Calculations on Zn-doped, O-deficient anatase TiO2 (2 Zn_Ti + 2 V_O in 8 f.u.) (lowest in energy of the arrangements tried, relaxed to σij = 0, P21 space group, ideal anatase frame with a ≤ b, one domain, fixed-strain response at 0 K) with r2SCAN+rVV10 with PBEsol's Born charges and ε∞ (remark: this method missed its lab check; the anatase cell is probably only metastable; the anatase cell is partly reconstructed) yield a mean static relative permittivity of 19.6, an a-axis static dielectric constant of 15.4, a total (electronic + ionic) dielectric constant along b of 23.7 and a static dielectric tensor component εcc of 19.6. Calculations on P21/c-phase HfO2 with an uncompensated oxygen-vacancy concentration of 6.25% of oxygen sites (Hf32O60 cell at its equilibrium lattice parameters) with HSE06 (remark: not checked against measurements) yield an orientationally averaged static dielectric constant, clamped cell of 17.2, a tr(ε∞)/3 of 4.96, a smallest principal static relative permittivity, strain-clamped of 14.1, an intermediate principal value of the clamped static dielectric tensor of 17.7 and a largest eigenvalue of the static dielectric tensor at fixed strain of 19.8. With HSE06, we obtain for P42/nmc-phase ZrO2 with 6.25% Ce on the cation sublattice, dopants filling neighbouring cation planes one by one, the planes normal to the c axis of the polar phase (Zr30Ce2O64 cell at its equilibrium lattice parameters) (remark: the same calculation in r2SCAN+rVV10 missed its lab check) an orientationally averaged static dielectric constant, clamped cell of 52.0, a smallest principal static relative permittivity, strain-clamped of 19.3, an intermediate principal value of the clamped static dielectric tensor of 67.5 and a largest eigenvalue of the static dielectric tensor at fixed strain of 69.3. Calculations on polar o-Hf0.5Zr0.5O2 with 6.25% of the cations replaced by Ge ((001) film, biaxial strain ε = -3%, one quasi-random cation arrangement in a Hf15Zr15Ge2O64 cell) with r2SCAN+rVV10 (remark: not checked against measurements) yield an orientationally averaged static dielectric constant, clamped cell of 20.7, a film k value (static, out-of-plane, fixed strain) of 22.8, a tr(ε∞)/3 of 4.90, an εa at fixed strain (static, long axis) of 18.4, a low-frequency dielectric constant along [010], clamped cell of 20.9 and a static dielectric constant along the polar c axis at fixed strain of 22.8. With r2SCAN, we obtain for La-doped tetragonal (P42/nmc) Hf0.5Zr0.5O2 with La on 12.5% of cation sites and compensating vacancies on 3.12% of O sites (epitaxially strained to the (001) plane of the polar phase at -2% biaxial strain, in its own lowest-energy orientation, single Hf14Zr14La4O62 SQS) (remark: the same calculation in r2SCAN+rVV10 missed its lab check; the tetragonal cell is distorted, and is tetragonal only on average) an orientationally averaged static dielectric constant, clamped cell of 33.1, a mechanically clamped static dielectric constant in the film's thickness direction, with the fourfold axis in that direction of 29.6, a smallest principal static relative permittivity, strain-clamped of 27.8, an intermediate principal value of the clamped static dielectric tensor of 33.4 and a largest eigenvalue of the static dielectric tensor at fixed strain of 38.2. Calculations on monoclinic (P21/c) HfO2 with Ba on 3.12% of the cation sites and compensating vacancies on 1.56% of the O sites (clamped to the polar phase's (001) plane at -3% biaxial strain, in its own lowest orientation, one quasi-random Hf31BaO63 cell) with PBEsol (remark: not checked against measurements) yield an orientationally averaged static dielectric constant, clamped cell of 17.5, a zero-frequency out-of-plane permittivity, strain-clamped, with the long axis along the film normal and an in-plane twofold axis of 15.5, a tr(ε∞)/3 of 5.01, a smallest principal static relative permittivity, strain-clamped of 14.9, an intermediate principal value of the clamped static dielectric tensor of 18.4 and a largest eigenvalue of the static dielectric tensor at fixed strain of 19.1. Calculations on anatase TiO2 with 1 Ge for Ti in 8 formula units (stress-free, space group P-42m, the ideal anatase cell's axes a ≤ b, single domain at 0 K and fixed strain) with PBEsol (remark: the same calculation in r2SCAN+rVV10 missed its lab check) yield a mean static relative permittivity of 39.3, an a-axis static dielectric constant of 46.3, a total (electronic + ionic) dielectric constant along b of 46.3 and a static dielectric tensor component εcc of 25.4. Calculations on TiO2:Al (rutile, 2 Al_Ti + 1 V_O in 8 f.u.) ((101) layer lattice-matched by strain to SnO2, lowest in energy of the arrangements tried, space group P1, parent rutile cell axes, single domain under constant strain at 0 K) with LDA (remark: the same calculation in r2SCAN+rVV10 missed its lab check; the cell is polar, so this may be a frozen ferroelectric's response; undoped rutile TiO2 comes out much too soft) yield a mean static relative permittivity of 64.4, an out-of-plane static dielectric constant of 75.6, an a-axis static dielectric constant of 35.7, a total (electronic + ionic) dielectric constant along b of 39.0 and a static dielectric tensor component εcc of 118.